| Crystal | Functional | Remark | net Bader charge of Au in the 0 charge state [e] | Total spin magnetisation (q = -1) [Bohr magnetons] | Nearest-neighbour Au–Se distance in charge state -1 [Å] | net Bader charge of Au in the -1 charge state [e] |
|---|---|---|---|---|---|---|
| gold ad-atom on a free-standing InSe sheet one layer thick | HSE06 | such sites, shapes and spins missed their lab check | -0.09 | 0.0 | 2.42 | -0.10 |